Simulation summary

Crystal	Symmetry	Case	Functional	Result
monoclinic Sb3AlNAs3	Cm	(001) biaxial strain, ε = +3%	PBEsol	strain energy per atom 8.501 meV per atom; average of the two in-plane principal stresses (tension taken as positive) 1.881 GPa
monoclinic Al2Ag2SSe3	C2	uniaxially strained by +1.2% along [100]	PET-OMAD-S (machine-learned potential)	strain energy per atom 0.439 meV per atom; uniaxial stress σ (positive in tension) 0.523 GPa
monoclinic ZrHfCa2SbP3	Pm	(001) plane strained biaxially by +1%, remaining dimensions unchanged	PET-MAD-S 1.6 (machine-learned potential)	strain energy per atom 2.504 meV per atom; average of the two in-plane principal stresses (tension taken as positive) 1.731 GPa
rhombohedral cadmium selenide (CdSe)	R3m	uniaxially strained by -3% along [1-100]	r2SCAN	strain energy per atom 3.358 meV per atom; uniaxial stress σ (positive in tension) -1.201 GPa